We ran PBEsol ΔSCF on r2SCAN geometries on the yttrium–tungsten complex (Y_Hf–W_Hf) in ordered Hf0.5Zr0.5O2 [Pc, #7] (polar orthorhombic phase, Hf and Zr in alternate (001) planes, charge +1, atom: W with 7 O at 1.82 to 2.20 Å, part of the defect) (remark: such values missed their lab check, which had only other elements) and found that its ΔEB(W 4f) relative to W_Hf (q = +2) is -0.15 eV. We ran PBEsol ΔSCF on r2SCAN geometries on a W atom (bonded to 1 N at 1.90 Å, 1 O at 1.94 Å and 5 W at 2.61 to 3.27 Å; bonded to the added N; in the electrode's outer plane that the polarization points towards) at interstitial N (in the electrode's outer plane that the polarization points towards) in a stack of orthorhombic Hf0.5Zr0.5O2 between W(001) electrodes with 6.0 more O per nm² (remark: atoms' shifts narrowly missed their lab check; one small model of the interface; the stack has a lower, rebuilt form; atoms move off their sites) and found that its W 4f BE shift vs. the same atom without the defect is 0.43 eV, its W 4f initial-state shift referenced to the same atom without the defect is 0.32 eV and its final-state component of the W 4f CLS vs. the same atom in the defect-free cell is 0.11 eV. We ran PBEsol ΔSCF on r2SCAN geometries on a rhenium-on-tungsten substitution (Re_W) in 2H-tungsten diselenide (2H polytype, at the measured lattice, charge -1, atom: W with 6 Se at 2.51 to 2.56 Å, 3.6 Å from the defect) (remark: such values missed their lab check, which had only other elements) and found that its W 4f core-level shift relative to the perfect crystal is -0.56 eV.